Formula & Symmetry & System & Functional & Remark & Result \\
\hline
InAlN₂ & P4/mmm & - & GGA-PBEsol & - & arithmetic mean of the Voigt and Reuss shear moduli 136.7 GPa; polycrystalline Young's modulus (Hill) 337.6 GPa; elastic constant C11 422.3 GPa; elastic constant C12 65.04 GPa; elastic constant C13 148.4 GPa \\
NbTaC₂ & P4/mmm & at the lattice parameters of VTaC₂ & r²SCAN & - & average DOS within approximately ±0.2 eV of the Fermi level 0.292 states/eV per atom; average electron speed at the Fermi level 9.634 10⁵ m/s \\
Lu4AlNbO10 & Cc & - & RPBE & - & calculated minimum direct energy gap 3.627 eV \\
CdI2-type MgI₂ & - & - & GGA-PBE & - & calculated bandgap 3.50 eV \\
NaLaZn2Cd2P4 & Pm & +3% uniaxial strain along [010], other dimensions held & HSE06@PBE & - & calculated minimum direct energy gap 1.176 eV \\
InGaAl2O6 & Cm & - & MACE-MPA-0 (machine-learned potential) & - & volume 11.2 Å³ per atom \\
RhAuBi₄ & I422 & - & GGA-PBEsol & - & average DOS within approximately ±0.2 eV of the Fermi level 0.532 states/eV per atom \\
MgHgZn2 & Fm-3m & - & GGA-PBEsol & without LO-TO splitting & highest Γ-point phonon frequency 201 cm^-1 \\
Pb₂SnSe₂Te & I4mm & uniaxial strain ∥ [100]: -1.5% & GGA-PBE & - & volume 31.5 Å³ per atom \\
MoPdGe & P4/nmm & - & PET-MAD-S 1.6 (machine-learned potential) & - & elastic constant C44 4.99 GPa; polycrystalline Poisson's ratio ν (Hill average) 0.429 \\
NaCoMo₂O₈ & P1̄ & - & PBE+U & - & max. atomic spin moment ms 3.120 μB \\
Ba₂ZrHfO₆ & P4/mmm & initial space group P4/mmm & GGA-PBE & - & unit-cell parameter a 4.218 Å; c 8.439 Å; D_calc 7.082 g/cm3; avg. NN distance rNN 2.278 Å; shortest distance between zirconium and a neighbouring atom 2.109 Å \\